ordered Rb0.6Na0.4I (Immm)
functional: AM05
cell volume per atom: 42.7 Å³ per atom